Computed values

## ScAl [Pm3̄m], one S atom captured by the Al monovacancy
RPBE on rescaled r2SCAN geometries results
remark: not checked against measurements
log₁₀ cv for 50% S trapping at 100 °C (cv in vacancies per host atom): -20.2
log₁₀ cv for 50% S trapping at 400 °C (cv in vacancies per host atom): -11.6
log₁₀ cv for 50% S trapping at 800 °C (cv in vacancies per host atom): -7.6

## TiAl₃ (titanium trialuminide) [I4/mmm], one S atom captured by the Al monovacancy, the lowest of the inequivalent Al sites
r2SCAN+rVV10 on rescaled r2SCAN geometries results
remark: not checked against measurements
log₁₀ cv for 50% S trapping at 100 °C (cv in vacancies per host atom): -64.8
log₁₀ cv for 50% S trapping at 400 °C (cv in vacancies per host atom): -36.3
log₁₀ cv for 50% S trapping at 800 °C (cv in vacancies per host atom): -23.1

## RhSi [Pnma], S trapped at a vacancy of Rh
PBEsol on rescaled r2SCAN geometries results
remark: not checked against measurements
log₁₀ cv for 50% S trapping at 100 °C (cv in vacancies per host atom): -49.1
log₁₀ cv for 50% S trapping at 400 °C (cv in vacancies per host atom): -27.5
log₁₀ cv for 50% S trapping at 800 °C (cv in vacancies per host atom): -17.6

## TiAlN₂ [I4₁/amd], one S atom captured by the Al monovacancy
RPBE on rescaled r2SCAN geometries results
remark: not checked against measurements; the small cell strains the interstitial, raising its energy; the lone vacancy reconstructs, with one Ti atom moved from its own site to a site of Al
log₁₀ cv for 50% S trapping at 100 °C (cv in vacancies per host atom): -13.8
log₁₀ cv for 50% S trapping at 400 °C (cv in vacancies per host atom): -7.7
log₁₀ cv for 50% S trapping at 800 °C (cv in vacancies per host atom): -4.9

## Ni2Al3 [P-3m1], S trapped at a vacancy of Al, the lowest of the inequivalent Al sites
PBEsol on rescaled r2SCAN geometries results
remark: not checked against measurements; the lowest interstitial has a host atom off its site, which may take a high barrier to reach; in the undisturbed crystal it would dissolve less, bind to vacancies more strongly and perhaps move faster; includes the vacancy's move to another kind of site
log₁₀ cv for 50% S trapping at 100 °C (cv in vacancies per host atom): -40.3
log₁₀ cv for 50% S trapping at 400 °C (cv in vacancies per host atom): -22.5
log₁₀ cv for 50% S trapping at 800 °C (cv in vacancies per host atom): -14.3